First-principles data

Crystal	Case	Method	Remark	Result
subsurface H interstitial at the Rh(211) stepped surface	the most weakly bound atom of an adsorbed layer of 9.9 H atoms/nm² (7 per cell), with the others left on the surface, most stable site 2.15 to 4.3 Å deep	rev-vdW-DF2	-	height h of H above the top atoms of the bare surface -3.74 angstrom; distance between H and the closest Rh atom 1.93 angstrom; d(H–H) to the nearest other atom of the adlayer 4.55 angstrom; QTAIM charge of H -0.06 e
the transition state for diffusion of H into the ferromagnetic Ni(111) surface	the most weakly bound atom of an adsorbed layer of 14.7 H atoms/nm² (7 per cell), with the others left on the surface, between its most stable site on the surface and that up to 2.15 Å deep	rev-vdW-DF2	the saddle leads to a state with another adatom moved	height h of H above the top atoms of the bare surface -0.18 angstrom; distance between H and the closest Ni atom 1.55 angstrom; d(H–H) to the nearest other atom of the adlayer 2.71 angstrom; QTAIM charge of H -0.22 e; ΔM_slab -3.9 μ_B